formula & system & functional & remark & result \\
\hline
one additional O atom incorporated in an amorphous Cu$_{50}$Ta$_{50}$ matrix & no ZPVE, mean of per-cell values & RPBE on rescaled r2SCAN geometries & not checked against measurements; the glass itself settled at a site, which makes this unsure; a most stable site has a host atom moved to another place, and a lower one may have been missed; for H in metallic glasses such barriers are mostly above the measured ones; a learned potential made the glass & E$_{a}$ for diffusion 1.73 eV \\
c-silicon & complex of Se at a substitutional site and Sn at a substitutional site (Se$_{Si}$–Sn$_{Si}$), charge +1, spin 1/2, about C3v symmetry, nucleus: Sn with 3 Si at 2.52 Å and 1 Se at 2.71 Å, part of the defect, 4.15 Å from the atom with the most spin & HSE06 & probably depends on the cell's size; the isotropic part lacks core polarization & isotropic ¹¹⁹Sn hyperfine coupling constant A$_{iso}$ -2.43 MHz; anisotropic ¹¹⁹Sn hyperfine coupling constant b (A∥ = a + 2b) -49.2 MHz \\